Calculated properties

Calculations on Ag3Bi2SbSe6 in P-3m1 with r2SCAN meta-GGA (remark: doubtful: the gap is so narrow that the bands may be inverted) yield a hole effective mass (harmonic mean over directions) of 0.232 m0.

Measurements on CuGa5S8 (amorphous) find a band gap of 2.0 eV (film, spray pyrolysis). Calculations on the copper gallium sulfide CuGa₅S₈ in P4̄2m, no. 111 (at the lattice parameters of CuGa₅Se₈) with DFT-LDA yield a calculated bandgap energy of 0.46 eV.

With DFT-LDA, we obtain for a sheet of PbSe (+1% uniaxial strain in its plane, at right angles to a shortest lattice vector) an electron band mass of 0.11 m0.

Calculations on Ge2 In1 Sb1 Te5 in P3m1, no. 156 with rev-vdW-DF2 yield an average volume per atom of 29.8 Å³ per atom.

With DFT-LDA, we obtain for Au₇Cu intermetallic in C2/m, no. 12 (remark: doubtful: the k-mesh, or the interpolation on it, may be too coarse) a DOS within ~0.2 eV of EF of 0.251 states/eV per atom.

With WC, we obtain for RuCuAg intermetallic in I4mm, no. 107 (+1.5% (110) biaxial strain) a calculated bandgap energy of 0.00 eV.

With DFT (PBEsol), we obtain for tetragonal lanthanum oxide fluoride in P4/nmm, no. 129 a low-frequency dielectric constant of 14.9.

With r2SCAN meta-GGA, we obtain for Ge2 Sb1 Sc1 Te2 in P4mm, no. 99 (remark: doubtful: it includes the strain energy of another functional's geometry) a formation energy from the elements of -0.28 eV/atom.

Calculations on the tungsten vanadium sulfide WVS₄ in P6̄m2, no. 187 with DFT-LDA yield a net magnetization of 0.00 μB/atom.

When BiFeO3 (R3c) is measured, the ordered moment is 3.8 μB (for Fe, approximate). With DFT (PBEsol), we obtain for tetragonal bismuth iron oxide (remark: not the ground state) a largest local spin magnetic moment μ_spin of 3.754 μB.

Calculations on TiAlCu2 in P4mm with DFT (PBEsol) yield a density of 6.243 g cm⁻³, an average nearest-neighbor distance of 2.529 angstrom, an a of 2.893 angstrom, a c-axis lattice parameter of 6.419 angstrom and an average distance from the Al site to its 10 nearest neighbors of 2.701 angstrom.

With DFT (PBE), we obtain for the terbium iron germanide TbFeGe in P6̄m2, no. 187 an average volume per atom of 19.2 Å³ per atom.

Calculations on γ-copper monobromide (+1.6% [110] uniaxial strain) with PET-MAD-S 1.6 (machine-learned potential) yield a strain energy Es of 0.560 meV atom⁻¹ and a σ (uniaxial, tension positive) of 0.513 GPa.

Calculations on the barium manganese vanadium oxide Ba₃MnV₂O₉ in P6₃/mmc, no. 194 with r2SCAN meta-GGA yield a largest local spin magnetic moment μ_spin of 4.410 μB.

With DFT-LDA, we obtain for AgCuIn intermetallic in Imma, no. 74 a DOS within ~0.2 eV of EF of 0.298 states/eV per atom.

With DFT (PBE), we obtain for ReO₃ (rhenium(VI) oxide) in P6₃22, no. 182 (-3% (0001) biaxial strain) a DOS within ~0.2 eV of EF of 0.232 states/eV per atom, a strain energy Es of 20.10 meV atom⁻¹ and an average in-plane stress (σxx + σyy)/2 (tensile > 0) of -9.434 GPa.

With DFT (PBE), we obtain for C8 Hf1 Si7 in P3m1, no. 156 a formation energy from the elements of -0.19 eV/atom.

Calculations on Pt1 Se1 Te1 Zn1 in P4/mmm, no. 123 (+2.4% [110] uniaxial strain) with r2SCAN meta-GGA yield a DOS within ~0.2 eV of EF of 0.289 states/eV per atom, a Fermi-surface average of vF of 10.90 10⁵ m/s, a strain energy Es of 5.996 meV atom⁻¹ and a σ (uniaxial, tension positive) of 3.818 GPa.

Calculations on a sheet of GeSb2Se4 with HSE06 hybrid DFT (remark: doubtful) yield an ionization energy of 5.81 eV.

Calculations on Bi1 Ge2 Sb1 Te5 in R3m, no. 160 with rev-vdW-DF2 yield an a of 4.262 angstrom, a c-axis lattice parameter of 53.67 angstrom, a density of 6.573 g cm⁻³ and an average nearest-neighbor distance of 2.975 angstrom.

Calculations on Li1 S2 Sb1 in R3̄m, no. 166 with PBE+D3 yield a min. optical phonon freq. at Γ (imag. as negative) of 32.73 1/cm.

With DFT (PBE), we obtain for a freestanding sheet of ordered W₀.₅Mo₀.₅Te₂ an electron affinity of 3.72 eV.

Calculations on ordered PbSe₀.₅Te₀.₅ in R3̄m, no. 166 (+0.5% (0001) biaxial strain) with GFN1-xTB (tight binding) yield an average volume per atom of 28.0 Å³ per atom.

With r2SCAN meta-GGA, we obtain for the hafnium nickel silicide HfNiSi in F4̄3m, no. 216 (+3% (001) biaxial strain) an electron band mass of 0.83 m0.